Calculated properties

cerium-doped Pca2_1 ZrO₂ (12.5% of cation sites) with the dopants filling neighbouring cation planes perpendicular to the polar c axis successively, uniform P → −P switching, polar ↔ spacer layer conversion, unstressed Zr₂₈Ce₄O₆₄ cell | r2SCAN+rVV10 | mean travel of the anions relative to the cations 0.521 Å | effective charge of an anion over its travel -1.96 e
a-HfO₂ (6.7 OH/nm²), reaction [C4H9S]* + MoO2Cl2 → Cl* + [C4H9S]MoO2Cl at a full inhibitor layer of butanethiol (bound by BuSH + OH* → C4H9S* + H2O; 3.3 per nm²), less one molecule per cell,, supercell area 1.19 nm², p_gas = 10 Pa | transition-state theory on optB88-vdW//r2SCAN+rVV10 (remark: not checked against measurements; from a constrained structure, not a true saddle; one patch of a glass that a learned potential made; the constraint may raise the top; with estimated vibrations) | Arrhenius activation energy of the reaction from the adsorbed state (400 °C) 0.47 eV | log10 of the rate constant of the reaction from the adsorbed state in s⁻¹ (400 °C) 9.7 | log10 of the reverse rate constant in s⁻¹ (400 °C) 12.2 | log10 of the reaction probability per collision (400 °C) -0.4
C2 adsorbed on Ni/Si-terminated NiSi(111) precovered with 13.0 Si per nm², 1.16 nm² cell | rev-vdW-DF2 (remark: this method missed its lab check on clean surfaces; the surface itself rearranges) | formation energy (against CH4(g) and H2(g)) 4.21 eV | change in adsorption energy from the clean surface (positive if weaker) 0.63 eV
unsupported (001) nanosheet comprising 6 cationic layers of m-Hf₀.₅Zr₀.₅O₂ (P21/c), Hf and Zr on alternating planes, each surface covered with 2 HF per 27 Å² cell | HSE06 on r2SCAN+rVV10 geometries (remark: not checked against measurements) | surface energy (mean of both faces, relative to the crystal and free HF at 0 K) -0.7 J/m2 | energy relative to the bulk monoclinic (P21/c) phase and free HF at 0 K -186.5 meV per cation | energy of the crystal that it was cut from relative to the bulk monoclinic (P21/c) phase 0.1 meV per cation | energy change from the bare film (per HF taken up, negative if favorable) -1.839 eV